{"formula": "Gd6NiTe2", "sg": "P-62m", "xc": "r2SCAN+rVV10", "remark": "without LO-TO splitting", "highest zone-center phonon frequency [cm⁻¹]": 143}